rev-vdW-DF2 predicts that solid C4H14B2Cl6N2Si2 (SMILES C[Si](C)(Cl)[NH+]1[B-](Cl)(Cl)[NH+]([Si](C)(C)Cl)[B-]1(Cl)Cl) (molecular solid, Pbca (No. 61), 4 formula units per unit cell) has a smallest intermolecular Cl–Cl separation of 3.49 Å and an intermolecular d_min(Cl···N) of 3.46 Å.